[PBE+D3(BJ)] orthorhombic W₃MoS₈ (Imm2, orthorhombic), shear strain of +4.5% between the [001] and [010] directions: energy relative to the unstrained cell = 2.199 meV/atom, shear stress = 0.821 GPa
[PBE+D3(BJ)] hexagonal Na3Sb (P63/mmc), +1.5% biaxial strain in the (0001) plane, other dimensions held: energy relative to the unstrained cell = 2.415 meV/atom, mean in-plane stress, positive in tension = 0.892 GPa
[DFT-r2SCAN] tetragonal MoWO₆ (P4mm, tetragonal), under biaxial strain of +2.25% in the (001) plane, other dimensions fixed (remark: doubtful): energy relative to the unstrained cell = 21.40 meV/atom
[PET-MAD-S 1.6 (machine-learned potential)] trigonal Sn₂Si₆C₇Ge (P3m1, trigonal), (0001) plane strained biaxially by +1.6%: energy relative to the unstrained cell = 7.679 meV/atom, mean in-plane stress, positive in tension = 5.877 GPa